Computed values

We ran r2SCAN on BaTiO3 (space group P63/mmc) and found that its magnetic moment is 0.00 μ_B/atom.
We ran PBEsol on BeGeLi (space group P-6m2, no. 187) and found that its magnetic moment is 0.00 μ_B/atom.